DFT results

[DFT-r2SCAN] ScNb2B6 (space group P6/mmm), (11-26) facet: surface energy = 2.67 J m⁻²
[DFT-HSE06] chalcopyrite silver gallium ditelluride: n-type Fermi surface complexity factor Nv*K* from HSE06 = 0.9, effective mass m* of electrons along the axis of smallest mass from the HSE06 hybrid functional = 0.10 m₀, effective mass m* of electrons along the axis of largest mass from the HSE06 hybrid functional = 0.11 m₀, HSE06 minimum direct CB1–CB2 splitting near the CBM = 1.3 eV, assured electron complexity factor (HSE06) = 0.9, assured conduction-band density of states effective mass at the HSE06 level = 0.10 m₀
[DFT-HSE06] Ca2FeAlPO3 (space group P4/nmm): computed smallest direct band-gap energy Eg,dir = 1.08 eV
[PBE0] Mg3Nb2O8 (space group Cmce): volume = 12.0 Å^3/atom
[r²SCAN+D4] Sc2SbI2 (space group R-3m): volume = 30.6 Å^3/atom
[DFT-PBEsol] zinc-blende cobalt mononitride, (111) facet, no spin: surface energy = 1.32 J m⁻²
[DFT-r2SCAN] Hf3AlC (space group Pm-3m): calculated density = 10.85 g cm⁻³, energy relative to the most stable decomposition products = 140 meV per atom, cohesion energy = 6.60 eV/atom, DOS at the Fermi level = 0.45 per eV per atom
[r²SCAN+rVV10] Er3ScS6 (space group P21/m), (10-2) facet: surface energy = 0.90 J m⁻²